When PtNbMg (F4̄3m, #216) is calculated with PBE, the theoretical density is 8.71 g/cc, the formation energy with respect to competing phases is 326 meV per atom, the atomization energy per atom is 4.95 eV/atom and the N(E_F) is 1.25 per eV per atom.
We ran r2SCAN on CuYbSi (P6₃/mmc, #194) and found that its theoretical density is 7.84 g/cc, its formation energy with respect to competing phases is -35 meV per atom, its atomization energy per atom is 4.10 eV/atom and its N(E_F) is 1.58 per eV per atom.
We ran r2SCAN on CuPd₂Sb (Fm3̄m, #225) and found that its theoretical density is 10.51 g/cc, its atomization energy per atom is 3.94 eV/atom and its N(E_F) is 0.517 per eV per atom.
We ran PBEsol on Be₂Ti₃ScSi₄ (Cm, #8) and found that its theoretical density is 3.88 g/cc and its N(E_F) is 0.39 per eV per atom.
When KI₅O₁₃ (C2, #5) is calculated with r2SCAN+rVV10, the theoretical density is 4.94 g/cc and the formation energy with respect to competing phases is 37 meV per atom.
Experiment gives Tl2Ba2CuO6 (I4/mmm) a density of 8.06 g/cm³. When tetragonal Tl2201 is calculated with r2SCAN, the theoretical density is 7.95 g/cc, the atomization energy per atom is 4.25 eV/atom and the N(E_F) is 0.06 per eV per atom.
We ran r2SCAN on CdLiSb (F4̄3m, #216) and found that its theoretical density is 5.36 g/cc and its atomization energy per atom is 2.21 eV/atom.
We ran r2SCAN on Zn₂PtNi (I4/mmm, #139) and found that its theoretical density is 12.31 g/cc, its formation energy with respect to competing phases is -12 meV per atom, its atomization energy per atom is 3.77 eV/atom and its N(E_F) is 0.28 per eV per atom.